{"formula": "Au(111) with 0.9 F per nm² on its terrace", "case": "etch step *AuF2 + *F → AuF3(g) (the Au is an adatom, and takes F from the terrace), 1.16 nm² cell", "xc": "r²SCAN+rVV10", "Au-F distance at the transition state (a bond that the reaction forms) [Å]": 2.07, "Au-F distance at the transition state (a bond that the reaction breaks) [Å]": 3.86, "lower bound on the transition state's imaginary frequency [cm-1]": 76}